Calculated properties

compound  space group  system  theory  mean distance to the nearest neighbour [Å]  height between the outermost atoms [Å]  mean spacing of the layers [Å]
6R-TaS2  R3m  sheet, 2 layers  PBE+D3(BJ)  2.468  8.978  5.865